Computed values

At the LDA level, hexagonal CdZn2O3 [P6_3mc] (remark: doubtful: it includes the strain energy of another functional's geometry) shows an E_form of -1.6 eV atom⁻¹.
At the LDA level, hexagonal ZrNiP [P6_3/mmc] shows an E_form of -1.3 eV atom⁻¹.
According to PET-OMat-S (machine-learned potential), tetragonal KNaZnTe2 [I-4m2] has an E_form of -0.7 eV atom⁻¹.
At the r2SCAN level, YSc3InN5 [Imm2] shows an E_form of -1.6 eV atom⁻¹.